{"compound": "RuIrO3", "space_group": "Pm, monoclinic", "method": "DFT (r2SCAN)", "magnetic moment [μ_B/atom]": 0.01}
{"compound": "strontium lanthanum aluminate (SrLaAlO4)", "space_group": "I4mm, tetragonal", "system": "spin-paired calculation", "method": "DFT (r2SCAN)", "formation energy per atom [eV/atom]": -3.44}
{"compound": "silver zinc tin sulfide (Ag2ZnSnS4)", "space_group": "I-42m, tetragonal", "method": "hybrid DFT (HSE06)", "calculated energy gap [eV]": 1.34}
{"compound": "Ca3Hf2Ge", "space_group": "Pmmn", "method": "DFT (r2SCAN)", "formation energy per atom [eV/atom]": -0.29}